wurtzite AlN (space group P63mc), Ga on Al's site next to Ge on Al's site, charge 0, spin 1/2, about Cs symmetry, nucleus: N with 3 Al at 1.86 to 1.89 Å and 1 Ge at 1.99 Å, 1.99 Å from the atom with the most spin
functional: DD-PBE0 on HSE06 geometries
remark: this charge is never the stable one
isotropic ¹⁴N hfcc: 72.0 MHz
nitrogen-14 anisotropic hyperfine parameter (A∥ − a)/2: 5.57 MHz
¹⁴N nuclear quadrupole coupling constant: 1.42 MHz
N↑ − N↓ in the atom's Voronoi cell: 0.131 electrons

BN (boron nitride) (space group F$\bar{4}$3m, cubic), vacancy–Si defect pair (VN–SiB), charge +1, spin 1/2, about Cs symmetry, nucleus: N with 4 B at 1.52 to 1.56 Å, 1.52 Å from the atom with the most spin, mean of 2 alike
functional: PBEsol on HSE06 geometries
isotropic ¹⁴N hfcc: 8.53 MHz
nitrogen-14 anisotropic hyperfine parameter (A∥ − a)/2: 2.22 MHz
¹⁴N nuclear quadrupole coupling constant: 0.17 MHz
N↑ − N↓ in the atom's Voronoi cell: 0.038 electrons

hexagonal gallium mononitride, vacancy–Mn defect pair (VN–MnGa), charge +1, spin 2, about Cs symmetry, nucleus: N with 1 Mn at 1.93 Å and 3 Ga at 1.98 Å, 1.93 Å from the atom with the most spin
functional: r²SCAN on HSE06 geometries
remark: in a test radical the isotropic part was over 25% off the all-electron value
isotropic ¹⁴N hfcc: -1.98 MHz
nitrogen-14 anisotropic hyperfine parameter (A∥ − a)/2: -1.50 MHz

Si2N2O (space group Cmc21), vanadium (V, which isn't a vacancy) on Si's site, charge -2, spin 3/2, about C1 symmetry, nucleus: N with 2 Si at 1.65 Å and 1 V at 2.05 Å, 2.05 Å from the atom with the most spin
functional: r²SCAN on HSE06 geometries
remark: in a test radical the isotropic part was over 25% off the all-electron value
isotropic ¹⁴N hfcc: -1.78 MHz
nitrogen-14 anisotropic hyperfine parameter (A∥ − a)/2: 0.35 MHz

β-trisilicon tetranitride (space group P6$_{3}$/m, hexagonal), Si-site Cd (CdSi), charge 0, spin 1, about Cs symmetry, nucleus: N with 3 Si at 1.74 to 1.77 Å, 2.86 Å from the atom with the most spin, mean of 2 alike
functional: PBEsol on HSE06 geometries
isotropic ¹⁴N hfcc: 1.50 MHz
nitrogen-14 anisotropic hyperfine parameter (A∥ − a)/2: 2.18 MHz
¹⁴N nuclear quadrupole coupling constant: -1.45 MHz
N↑ − N↓ in the atom's Voronoi cell: 0.082 electrons

hexagonal La2O3 (space group P-3m1), Ge on La's site next to N on O's site, charge +3, spin 1/2, on the O site with 4 La at a mean 2.39 Å, about C1 symmetry, nucleus: N with 1 O at 1.35 Å, 1 Ge at 1.91 Å and 2 La at 2.71 to 2.86 Å, part of the defect and with the most spin
functional: r²SCAN on HSE06 geometries
remark: in a test radical the isotropic part was over 25% off the all-electron value
isotropic ¹⁴N hfcc: 45.4 MHz
nitrogen-14 anisotropic hyperfine parameter (A∥ − a)/2: 33.0 MHz

C (space group Fd-3m), Al on C's site next to N on C's site, charge +1, spin 1/2, about Cs symmetry, nucleus: N with 3 C at 1.50 to 1.51 Å and 1 Al at 1.76 Å, part of the defect, 2.9 Å from the atom with the most spin
functional: HSE06 hybrid DFT
remark: probably depends on the cell's size
isotropic ¹⁴N hfcc: -1.10 MHz
nitrogen-14 anisotropic hyperfine parameter (A∥ − a)/2: 0.29 MHz
¹⁴N nuclear quadrupole coupling constant: -5.36 MHz
quadrupole asymmetry parameter: 0.01
N↑ − N↓ in the atom's Voronoi cell: 0.003 electrons
PAW-sphere p spin population of the atom: 0.002 electrons

MgO (space group Fm-3m), N on O's site next to N on O's site, charge +1, spin 1/2, about D2h symmetry, nucleus: N with 1 N at 1.47 Å and 4 Mg at 1.97 to 2.25 Å, part of the defect and with the most spin, mean of 2 alike
functional: DD-PBE0 on HSE06 geometries
remark: this charge is never the stable one
isotropic ¹⁴N hfcc: 15.4 MHz
nitrogen-14 anisotropic hyperfine parameter (A∥ − a)/2: 22.7 MHz
¹⁴N nuclear quadrupole coupling constant: -5.71 MHz
N↑ − N↓ in the atom's Voronoi cell: 0.431 electrons

C-type yttrium(III) oxide, N–F defect pair (NO–FO), charge +1, spin 1/2, about C1 symmetry, nucleus: N with 4 Y at 2.31 to 2.48 Å, part of the defect and with the most spin
functional: PBEsol on HSE06 geometries
isotropic ¹⁴N hfcc: 12.7 MHz
nitrogen-14 anisotropic hyperfine parameter (A∥ − a)/2: 32.0 MHz
¹⁴N nuclear quadrupole coupling constant: 5.86 MHz
N↑ − N↓ in the atom's Voronoi cell: 0.777 electrons

theta-aluminium oxide, N–F defect pair (NO–FO), charge -1, spin 1/2, on the O site with 3 Al at a mean 1.83 Å and the O site with 4 Al at a mean 1.93 Å, about C1 symmetry, nucleus: N with 4 Al at 1.81 to 1.91 Å, part of the defect, 4.23 Å from the atom with the most spin
functional: PBEsol on HSE06 geometries
remark: this charge is never the stable one
isotropic ¹⁴N hfcc: 4.23 MHz
nitrogen-14 anisotropic hyperfine parameter (A∥ − a)/2: 0.11 MHz
¹⁴N nuclear quadrupole coupling constant: -0.57 MHz
N↑ − N↓ in the atom's Voronoi cell: 0.003 electrons

3C-SiC (space group F-43m), C on Si's site next to N on C's site, 3C polytype, charge 0, spin 1/2, about C3v symmetry, nucleus: N with 3 Si at 1.77 Å, part of the defect, 2.72 Å from the atom with the most spin
functional: DD-PBE0 on HSE06 geometries
isotropic ¹⁴N hfcc: 15.5 MHz
nitrogen-14 anisotropic hyperfine parameter (A∥ − a)/2: 0.47 MHz
¹⁴N nuclear quadrupole coupling constant: -2.45 MHz
N↑ − N↓ in the atom's Voronoi cell: 0.014 electrons

monoclinic zirconium oxide, Nb–N defect pair (NbZr–NO), charge -1, spin 1/2, on the O site with 4 Zr at a mean 2.21 Å, about C1 symmetry, nucleus: N with 1 Nb at 2.04 Å and 3 Zr at 2.14 to 2.21 Å, part of the defect, 2.04 Å from the atom with the most spin
functional: HSE06 hybrid DFT
isotropic ¹⁴N hfcc: -2.59 MHz
nitrogen-14 anisotropic hyperfine parameter (A∥ − a)/2: 0.73 MHz
¹⁴N nuclear quadrupole coupling constant: -0.74 MHz
quadrupole asymmetry parameter: 0.80
N↑ − N↓ in the atom's Voronoi cell: 0.009 electrons
spin-up minus spin-down s occupation in the atom's PAW sphere: -0.001 electrons